Calculated properties

(110)-oriented Fr2TeS2 surface (#36), 19.2 Å film | r²SCAN | computed bandgap 1.67 eV
IrNiSi (P4/nmm), (001) surface, 11.9 Å film | r2SCAN+rVV10 | computed bandgap 0.00 eV
Zn3BiI3 (Pm) | r²SCAN | computed bandgap 0.73 eV
Ba2SeTe (P4/mmm) | GGA-PBEsol | computed bandgap 1.58 eV
(111)-oriented Sr surface (#229), 10.8 Å film | GGA-PBEsol | computed bandgap 0.00 eV [measured: bulk Sr (fcc, Fm-3m): band gap 0 eV (a metal, no gap)]
ZrTi2Pd4Sb4 (zirconium titanium palladium antimonide) (#121) | M06-SX | computed bandgap 1.06 eV
intermetallic Sc2Au2Zn3, (100)-cut slab, about 9 Å thick (on the ordered crystal's own axes), with Cu for the outermost Au | HSE | computed bandgap 0.00 eV
Rb2Hg2SnI4 (rubidium mercury tin iodide) (#139) | HSE | computed bandgap 0.42 eV